DFT results

crystal & symmetry & case & method & distance from the Ag atom to its nearest neighbour, O (charge -1) [Å] & displacement of the Ag atom from the lattice site (charge -1) [Å] & distance from the Ag atom to its nearest neighbour, O (charge -2) [Å] & displacement of the Ag atom from the lattice site (charge -2) [Å] \\
\hline
rhombohedral LaAlO3 & R-3c & Ag on Al's site & DD-RSH-CAM & 2.08 & 0.00 & 2.12 & 0.33 \\